Simulation summary

one-shot HSE06 on r2SCAN+rVV10 orbitals and geometries predicts that a free-standing (011) film of 8 cation layers cut from polar orthorhombic (Pca21) HfO2 (polar axis c, with 3 × (O replaced by 2 F) on each face per 37 Å² cell) (remark: not checked against measurements) has a polymorph energy of the bulk from which the slab was cut, measured from the monoclinic (P21/c) bulk of 71.9 meV per cation.
r2SCAN+rVV10 predicts that a free-standing (100) film of 8 cation layers cut from tetragonal (P42/nmc) Hf0.5Zr0.5O2 (indexed on a 3.6 × 3.6 × 5.2 Å cell, Hf and Zr in alternate planes, with 3 × (O replaced by NH) on each face per 37 Å² cell) (remark: not checked against measurements) has a polymorph energy of the bulk from which the slab was cut, measured from the monoclinic (P21/c) bulk of 94.5 meV per cation.
LDA on r2SCAN+rVV10 geometries gives an isolated slab with 6 metal-atom layers built from bulk P42/nmc ZrO2 in the (001) orientation (indexed on a 3.6 × 3.6 × 5.2 Å cell, with 1 × (O replaced by 2 Cl) on each face per 26 Å² cell) (remark: not checked against measurements) a polymorph energy of the bulk from which the slab was cut, measured from the monoclinic (P21/c) bulk of 54.7 meV per cation.